- Ti5MoSnB2 [Pm]: PBE heat of formation -0.39 eV/atom
- Fe2ScSi2 [Pbcm]: PBE heat of formation -0.69 eV/atom
- CeCs2I6 [P4/mnc]: PBE heat of formation -1.40 eV/atom
- V4O5 [I4/m]: r2SCAN heat of formation -2.50 eV/atom
- AlAs: r2SCAN heat of formation -0.63 eV/atom; vs measured: formation enthalpy -116.32 kJ/mol (298.15 K)
- FeInLi2O4 [I-4m2]: r2SCAN+U heat of formation -1.96 eV/atom
- KVN2 [I-42d]: r2SCAN heat of formation -0.94 eV/atom
- F3LiMn [P6322]: r2SCAN+U heat of formation -3.02 eV/atom
- MgNiO2 [P4/mmm]: r2SCAN+U+rVV10 heat of formation -2.16 eV/atom
- Na2NbO6Sb [Imma]: r2SCAN heat of formation -2.19 eV/atom
- Be2Li10O7 [P-1]: PBE heat of formation -2.01 eV/atom
- CaMn2O4 [I41/amd]: r2SCAN+U heat of formation -2.39 eV/atom
- Cr11O18W [P3]: r2SCAN+U heat of formation -2.30 eV/atom
- C14 Laves phase Tc2Y: r2SCAN heat of formation -0.17 eV/atom
- BaBe2Ge2O7 [Pmn21]: r2SCAN heat of formation -2.53 eV/atom
- LiMnS2 [I41/amd]: r2SCAN+rVV10 heat of formation -1.17 eV/atom
- Hf2O6RbSc [P3m1]: r2SCAN+rVV10 heat of formation -3.42 eV/atom
- BLuNi4Sn [F-43m]: r2SCAN heat of formation -0.09 eV/atom
- LiOH·H2O [Cm]: r2SCAN+rVV10 heat of formation -1.34 eV/atom; vs measured: LiOH(H2O) (monoclinic, C2/m): formation enthalpy -791 kJ/mol, or -1.37 eV/atom
- Sc2Fe3Co [P63/mmc]: r2SCAN heat of formation -0.23 eV/atom
- AsPdSe [P213]: PBE heat of formation -0.35 eV/atom
- bct Si [I4/mmm]: r2SCAN heat of formation 0.12 eV/atom
- EuThIr4 [F-43m]: r2SCAN heat of formation -0.77 eV/atom
- AgAl2LiS4 [P21]: r2SCAN+rVV10 heat of formation -1.18 eV/atom
- Lu2O4Sr [P2/m]: r2SCAN heat of formation -3.48 eV/atom
- Ba2CoO7Ti2 [C2/c]: r2SCAN+U heat of formation -2.89 eV/atom
- Nb2Be3Al [R-3m]: r2SCAN heat of formation -0.30 eV/atom
- Li2ReO3 [R-3c]: r2SCAN+rVV10 heat of formation -1.88 eV/atom
- ordered Cs0.5Rb0.5Br [P4/mmm]: r2SCAN+rVV10 heat of formation -2.02 eV/atom
- K2O8S2 [P-1]: r2SCAN heat of formation -1.58 eV/atom; vs measured: formation enthalpy -458.3 kcal/mol, or -1.656 eV/atom (298 K)
- CdI7MnW [C2/m]: r2SCAN+U+rVV10 heat of formation -0.55 eV/atom
- CoCrLa2O6 [R-3]: r2SCAN+U heat of formation -2.87 eV/atom